DFT results

Within HSE06, GaBAsSb (space group Cc) is found to have a formation energy of -0.01 eV/atom.
Within PBEsol, Y6Co4NiPd (space group I4/mmm) (-2.4% uniaxial strain along [100]) is found to have a density of states within about 0.4 eV of the Fermi level of 0.626 states/eV per atom, a spin polarisation near the Fermi level of -4.60 %, a largest spin moment on one atom of 0.588 μB, an energy relative to the unstrained cell of 3.319 meV/atom and a uniaxial stress, positive in tension of -2.067 GPa.
PrAuGe (space group P6₃mc) was studied in PET-OMat-S (machine-learned potential), where its volume equals 23.3 Å³/atom.
BaCu₂O₂ (space group I4₁/amd) (+3% shear strain between [100] and [001]) was studied in PET-OMat-S (machine-learned potential) (remark: without LO-TO splitting), where its highest zone-center phonon frequency equals 597 cm-1.
Ba2PdPtH8 (space group C2/m) was studied in PBEsol, where its bulk modulus equals 36 GPa.
AgHfPO₅ (space group C2/c) was studied in MACE-MPA-0+D3(BJ) (machine-learned potential) (remark: without LO-TO splitting), where its highest zone-center phonon frequency equals 1037 cm-1.
InCu (space group P6₃/mmc) was studied in r2SCAN, where its density equals 7.957 g/cm³, its mean distance to the nearest neighbour equals 2.578 Å, its lattice constant a equals 4.193 Å, its lattice constant c equals 4.889 Å and its mean distance from the In site to its 6 nearest neighbours equals 2.712 Å.
La₂NiPtZn (space group Cm) was studied in AM05, where its density of states within about 0.4 eV of the Fermi level equals 0.752 states/eV per atom.
MgMnCu₄Si₂S₈ (space group Pm) was studied in PET-OMat-S (machine-learned potential), where its transverse speed of sound in a polycrystal equals 2.860 km/s and its elastic Debye temperature equals 359.2 K.
Al₃PAsSb (space group P3m1) was studied in PET-MAD-S 1.6 (machine-learned potential) (remark: without LO-TO splitting), where its highest zone-center phonon frequency equals 438 cm-1.
Within rSCAN, Ti₂PtS₄Se₂ (space group P3m1) is found to have a density of states within about 0.2 eV of the Fermi level of 0.136 states/eV per atom.
Within LDA, SrMoF₆ (space group C2/m) (+1.5% biaxial strain in the (100) plane, other dimensions held) is found to have a density of states within about 0.2 eV of the Fermi level of 0.925 states/eV per atom, a spin polarisation near the Fermi level of 100 % and a largest spin moment on one atom of 1.526 μB.
Within HSE06, YZnPO (space group R-3m) (+6.75% shear strain between [1-100] and [11-20]) is found to have a lowest optical phonon at the zone centre (negative if imaginary) of 87.99 cm⁻¹.
Within optB88-vdW, Au₂ZrAl (space group P4/mmm) (remark: doubtful) is found to have a density of states within about 0.2 eV of the Fermi level of 0.643 states/eV per atom and a mean Fermi velocity of 5.611 10⁵ m/s.
Within r2SCAN+SOC, RuPb2 (space group I4/mcm) (at 1.5 GPa) is found to have a density of states within about 0.2 eV of the Fermi level of 0.811 states/eV per atom.
CrSnO4 (space group Cmmm) was studied in SCAN, where its theoretical band gap equals 0.00 eV.
Within r2SCAN, La6Al3Zn2Cd (space group Cmmm) is found to have a volume of 27.8 Å³/atom.
Within EAM (force field), TiTaWMo (space group Pm) is found to have a shear modulus (Hill average) of 87.96 GPa, a Young's modulus (Hill average) of 230.1 GPa, a Poisson's ratio (Hill average) of 0.308, a longitudinal speed of sound in a polycrystal of 5.018 km/s, a transverse speed of sound in a polycrystal of 2.644 km/s and an elastic Debye temperature of 343.8 K.
SnPb₂O₆ (space group C2/m) was studied in SCAN (remark: doubtful: it includes the strain energy of another functional's geometry), where its energy of mixing from PbO2 and SnO2 in the C2/m structure equals 3.274 meV/atom.
Within WC, Ba₆InGaO₁₀ (space group I-42m) is found to have a density of states within about 0.4 eV of the Fermi level of 1.031 states/eV per atom.
Within DD-RSH-CAM, CsNaO (space group P4/nmm) is found to have a theoretical smallest direct gap of 3.631 eV.
Within AM05, CrB₄ (space group Immm) is found to have a density of states within about 0.2 eV of the Fermi level of 0.098 states/eV per atom.
CaPd₃ZnAl (space group P2/m) was studied in r2SCAN+rVV10, where its formation energy equals -0.73 eV/atom.
NaLaTe2 (space group R3m) was studied in WC, where its hole mass (harmonic mean over directions) equals 0.508 m_e.